Simulation summary

V₂PdGa (space group No. 123) / r²SCAN / absorption of a small sphere in water (400 to 700 nm) 11 μm²/μm³ / absorption of a small sphere in water (700 to 1350 nm) 6.0 μm²/μm³
Mn₃Ni₄Zn (space group No. 166) / r²SCAN / absorption of a small sphere in water (400 to 700 nm) 20 μm²/μm³ / absorption of a small sphere in water (700 to 1350 nm) 7.1 μm²/μm³
Mn₃Al₅ (space group No. 139) / r²SCAN / absorption of a small sphere in water (400 to 700 nm) 12 μm²/μm³ / absorption of a small sphere in water (700 to 1350 nm) 4.3 μm²/μm³
BiHfSe (space group No. 12) / r2SCAN+rVV10 / absorption of a small sphere in water (400 to 700 nm) 20 μm²/μm³ / absorption of a small sphere in water (700 to 1350 nm) 6.4 μm²/μm³
YMoGe (space group No. 62) / r²SCAN / absorption of a small sphere in water (400 to 700 nm) 13 μm²/μm³ / absorption of a small sphere in water (700 to 1350 nm) 4.7 μm²/μm³
Y₂InN (space group No. 63) / r²SCAN / absorption of a small sphere in water (400 to 700 nm) 17 μm²/μm³ / absorption of a small sphere in water (700 to 1350 nm) 6.7 μm²/μm³
BaHf₄Se₈ (space group No. 166) / r2SCAN+rVV10 / absorption of a small sphere in water (400 to 700 nm) 12 μm²/μm³ / absorption of a small sphere in water (700 to 1350 nm) 12 μm²/μm³
MoFe₂Rh₅ (space group No. 139) / r²SCAN / absorption of a small sphere in water (400 to 700 nm) 6.6 μm²/μm³ / absorption of a small sphere in water (700 to 1350 nm) 1.9 μm²/μm³
MgNiIr (space group No. 74) / r²SCAN / absorption of a small sphere in water (400 to 700 nm) 16 μm²/μm³ / absorption of a small sphere in water (700 to 1350 nm) 3.4 μm²/μm³
LaUBe₂₆ (space group No. 209) / r²SCAN / absorption of a small sphere in water (400 to 700 nm) 14 μm²/μm³ / absorption of a small sphere in water (700 to 1350 nm) 7.4 μm²/μm³
Ca3Ir2Si4 (space group C2/m) / r²SCAN / absorption of a small sphere in water (400 to 700 nm) 16 μm²/μm³ / absorption of a small sphere in water (700 to 1350 nm) 7.4 μm²/μm³
Au₈In₂Bi (space group No. 2) / r²SCAN / absorption of a small sphere in water (400 to 700 nm) 17 μm²/μm³ / absorption of a small sphere in water (700 to 1350 nm) 2.7 μm²/μm³
Zr₆O (space group No. 163) / r²SCAN / absorption of a small sphere in water (400 to 700 nm) 13 μm²/μm³ / absorption of a small sphere in water (700 to 1350 nm) 3.8 μm²/μm³
LaCu₄Ga₈ (space group No. 139) / r²SCAN / absorption of a small sphere in water (400 to 700 nm) 10 μm²/μm³ / absorption of a small sphere in water (700 to 1350 nm) 2.5 μm²/μm³
RbAu₄Ga₄ (space group No. 87) / r²SCAN / absorption of a small sphere in water (400 to 700 nm) 13 μm²/μm³ / absorption of a small sphere in water (700 to 1350 nm) 4.0 μm²/μm³
LaCr2C2 (space group Fddd) / r²SCAN / absorption of a small sphere in water (400 to 700 nm) 16 μm²/μm³ / absorption of a small sphere in water (700 to 1350 nm) 5.0 μm²/μm³